Computed values

PBEsol predicts that SnGeTe2 [Cm] has a smallest interatomic separation of 2.871 Å.
PBE predicts that MgSn2O3 [P2_1/m] has a smallest interatomic separation of 2.014 Å.
PBEsol predicts that In2Ga2As3Sb [Cm] has a smallest interatomic separation of 2.469 Å.
PBEsol predicts that BiSb3Te6 [Cm] has a smallest interatomic separation of 2.868 Å.
PBEsol gives LiSbS2 [C2/c] a smallest interatomic separation of 2.616 Å.
PBEsol predicts that arsenopyrite (iron arsenide sulfide) has a smallest interatomic separation of 2.163 Å.
PBEsol predicts that Si2GeSn [Cm] has a smallest interatomic separation of 2.454 Å.
r2SCAN gives HfSnO4 [P21/m] a smallest interatomic separation of 2.012 Å.
PBEsol predicts that niobium diantimonide (NbSb2) [C2/m] has a smallest interatomic separation of 2.793 Å.
PBEsol predicts that Ti3CrCN3 [Cm] has a smallest interatomic separation of 2.018 Å.
PBEsol gives Y2ScInN4 [C2/m] a smallest interatomic separation of 2.293 Å.
PBEsol gives PtNiGe2 [P2_1/m] a smallest interatomic separation of 2.326 Å.
PBEsol predicts that NbVO5 [Cm] has a smallest interatomic separation of 1.591 Å.
PBEsol gives Li2GaAlO4 [C2/m] a smallest interatomic separation of 1.925 Å.
PBEsol gives Li2ScAg2 [C2/m] a smallest interatomic separation of 2.548 Å.
r2SCAN gives Mg3Zn2O5 [C2/m] a smallest interatomic separation of 2.097 Å.